DFT results

Within r2SCAN, an O atom (bonded to 1 In, 1 Ga and 2 Zn; 3.41 Å from the defect) at interstitial H (charge -1; as H on metal; nearest metals Zn at 1.7 Å, In at 1.8 Å, Ga at 2.5 Å, Zn at 3.3 Å and Zn at 3.3 Å) in amorphous phase of InGaZnO4 (270 K/ps quench) (remark: such values missed their lab check; a learned potential made the glass; usually not the lowest form at this charge) is found to have a quadrupole coupling C_Q of ¹⁷O of -3.84 MHz and a field-gradient asymmetry η of 0.32.